First-principles data

rhombohedral BaSrAsI (R3m), +1.6% biaxial strain in the (11-20) plane; LDA; strain-induced change in total energy: 3.231 meV per atom; mean in-plane stress σ∥ (positive = tensile): 0.894 GPa